Calculated properties

gaseous MgCp2(NH3), name: amminebis(cyclopentadienyl)magnesium by G0W0@ωB97X-D3(BJ)//ωB97X-D3(BJ) => binding energy of occupied level 1, counted from the highest, with levels of like energy grouped 7.5 eV